Simulation summary

Within r2SCAN, the recoil ejection of O from the surface of monoclinic HfO2(001) after amination, with bridging NH2 (3.8 per nm²) and bridging OH (3.8 per nm²) (PKA: O with 2 O–Hf bonds to the surface, depth from topmost atom: 1.25 Å, direction: outward normal, cell: 1.06 nm², temperature: 0 K) is found to have a pre-kick mean O-Hf bond length to the surface of 2.00 Å, a pre-kick Bader charge of the kicked O of -1.25 e and a mean Bader charge on the bonded Hf neighbors before the kick of 2.58 e.